With r2SCAN+D3(BJ), we obtain for Ca substituting for Ta (site 1 of 2) in 4Hb-TaS2 [P63/mmc] (1 in 12) a density of states N(E) averaged over approximately EF ± 0.4 eV of 0.450 states/eV per atom.

Calculations on the (11-20) facet of Ni3AuInBi [P3m1] (6.6 Å film) with DFT-PBEsol yield a γ_surf of 0.94 J/m^2.

Calculations on a (110) surface slab of Fe4CoAl (about 8 Å thick, with In for the outermost Al) with DFT-HSE06 yield a work function φ of 4.57 eV.

With HISS, we obtain for the (100) facet of SrGeOSe2 [P212121] (7.0 Å film) a CBM depth below vacuum of 2.68 eV.